Calculations on an O atom (neighbours Ga at 1.86 Å (which has 3 O), Zn at 1.88 Å (4 O), In at 2.23 Å (6 O), Zn at 2.31 Å (5 O); 2.87 Å from the defect) at interstitial H (charge -1; as H on metal; nearest metals Ga at 1.6 Å, Zn at 2.4 Å, Ga at 3.3 Å, Zn at 3.4 Å and Zn at 3.5 Å) in reduced-density amorphous InGaZnO4 (ρ = 4.75 g cm⁻³) with DFT (r2SCAN) (remark: such values missed their lab check; a learned potential made the glass; usually not the lowest form at this charge) yield a quadrupole coupling C_Q of ¹⁷O of 3.73 MHz and a field-gradient asymmetry η of 0.34.